First-principles data

Q: What does r2SCAN+rVV10 give for Th3Pd4 (R-3)?
A: The mass per unit volume is 11.87 g/cm^3, the energy above the convex hull of competing phases is 9 meV per atom, the cohesive energy is 6.07 eV atom⁻¹ and the D(E_F) is 0.69 per eV per atom.

Task: estimate the r2SCAN+rVV10 result for BrF₅Pb₂Sn (P4mm).
Answer: average volume per atom 17.7 Å^3/atom

Task: estimate the r2SCAN+rVV10 result for YGeS (P4/nmm).
Answer: magnetic moment 0.00 μ_B/atom

Task: estimate the r²SCAN result for K2Th2P3F (P-6m2).
Answer: heat of formation -1.67 eV atom⁻¹

Q: What does the Bethe-Salpeter equation (on r2SCAN's bands) give for H₂Si (C2/m)?
A: The BSE binding energy of the lowest singlet exciton is 0.719 eV, the splitting between the lowest singlet and the lowest bright exciton is 0.000 meV, the total oscillator strength of the lowest bright exciton is 10.05 per nm³, the first bright exciton's oscillator strength in its most strongly absorbed polarisation is 30.1 per nm³ and the singlet–triplet energy gap ΔE_ST is 274.4 meV.

Q: What does r2SCAN+rVV10 give for GaH₂O₄Sc (Pm)?
A: The heat of formation is -2.24 eV atom⁻¹.

Q: What does GGA-PBEsol give for HN₂Ti₃ (R3m)?
A: The electron-phonon-coupling-weighted log-average phonon energy is 39.6 meV, the intrinsic London penetration depth is 51 nm, the clean-limit coherence length is 344 nm, the relative width of the superconducting gap distribution on the Fermi surface is 44 % and the product λ⟨ω²⟩ of EPC constant and mean square phonon frequency is 1137 meV².

Task: estimate the r²SCAN result for cesium orthophosphate (R3).
Answer: magnetic moment 0.00 μ_B/atom